DFT results

At the r2SCAN+D3(BJ)+SOC level, a (10-10)-oriented surface of Sr6SiSn2 (P-62m) (film thickness 7.5 Å) (remark: doubtful: it includes the strain energy of another functional's geometry) shows a surface formation energy of 0.74 J m-2.